Calculated properties

r2SCAN+U run on LaTiₓGa₁₋ₓO₃ (x = 0.375) [Pnma, no. 62], random alloy finished: net spin moment = 0.00 μB/atom
r2SCAN+U run on NiₓCo₁₋ₓO (x = 0.625) [Fm-3m, no. 225], random alloy finished: net spin moment = 0.00 μB/atom
r2SCAN+rVV10 run on V1.75Mn0.25O5 [Pmmn], random alloy finished: net spin moment = 0.00 μB/atom, volume above Vegard's law = 0.0 %
DFT (r2SCAN) run on Sn0.25Ir0.75O2 [P42/mnm], random alloy finished: net spin moment = 0.01 μB/atom
r2SCAN+U run on LaTiₓY₁₋ₓO₃ (x = 0.625) [Pnma, no. 62], random alloy finished: net spin moment = 0.00 μB/atom, volume above Vegard's law = 0.4 %
DFT (r2SCAN) run on Hf0.625Cr0.375O2 [P21/c], random alloy finished: net spin moment = 0.00 μB/atom, volume above Vegard's law = 0.8 %
r2SCAN+U run on Ni0.5Mn0.5O [Fm-3m], random alloy finished: net spin moment = 0.00 μB/atom, volume above Vegard's law = -0.1 %
DFT (r2SCAN) run on MgₓCu₁₋ₓWO₄ (x = 0.125) [P2/c, no. 13], random alloy (remark: The cell didn't keep the structure that is given, since it was strained by 7%, so its values are those of a distorted form) finished: net spin moment = 0.00 μB/atom, volume above Vegard's law = 0.6 %
r2SCAN+U run on NiₓZn₁₋ₓO (x = 0.75) [Fm-3m, no. 225], random alloy finished: net spin moment = 0.00 μB/atom
DFT (r2SCAN) run on GeₓIr₁₋ₓO₂ (x = 0.25) [P4₂/mnm, no. 136], random alloy finished: net spin moment = 0.02 μB/atom, volume above Vegard's law = 0.6 %
DFT (r2SCAN) run on GdₓBi₁₋ₓVO₄ (x = 0.375) [I4₁/amd, no. 141], random alloy finished: net spin moment = 0.00 μB/atom
r2SCAN+U run on NiₓCr₁₋ₓO (x = 0.938) [Fm-3m, no. 225], random alloy finished: net spin moment = 0.00 μB/atom